Simulation summary

compound & system & functional & remark & result \\
\hline
(0001)-oriented hexagonal La2O3 with a hydroxylated surface carrying 10.0 OH sites per nm² & Cl atom (in ClF, which has no bond to the surface; bonded to F; accepting an H bond from O) of reacted ClF3 (split into ClF2 (on La) and F (on La)), coverage 0.83 per nm² & r2SCAN ΔSCF on r2SCAN+rVV10 geometries & not checked against measurements; one of several forms of this termination; the surface is metastable, as it has a lower form; other products may be lower & Cl 2p3/2 XPS shift due to initial-state effects, relative to Cl with 3 bonded F neighbors in ClF3 vapor -6.27 eV \\
adsorbate-free Ir (111) facet & Cl atom (bonded to Nb) of intact adsorbed NbCl5, coverage 0.98 per nm² & r2SCAN ΔSCF on r2SCAN+rVV10 geometries & not checked against measurements & initial-state part of the Cl 2p3/2 shift (relative to Cl bonded to Nb in gaseous NbCl5, a mean over 5 such atoms, after adding the adsorbate-free surface's work function) -0.66 eV \\